Calculated properties

## Hg₃Mg₂BaO₆ (C2/m, monoclinic)
HSE06 results
theoretical smallest direct gap: 3.356 eV

## Li₃SeH (Pm-3m, cubic)
r2SCAN results
volume: 12.0 Å³ per atom

## PdMnCo₂ (P4/nmm, tetragonal)
PET-OMat-S (machine-learned potential) results
remark: without LO-TO splitting
highest zone-center phonon frequency: 273 cm⁻¹

## PtNiW₂ (Cmcm, orthorhombic)
PBEsol results
density of states within about 0.4 eV of the Fermi level: 0.813 states/eV per atom
energy relative to the Pmmm order: 11.47 meV/atom